First-principles data

Cs2AuIn2GaTe6 [C2/c] (temperature: 300) was studied in Boltzmann equation in PET-MAD, on a structure that the potential relaxed and DFT didn't, where its MLIP-predicted mean relative line width of the phonon modes at 300 K from the Peierls-Boltzmann equation equals 25.31 %.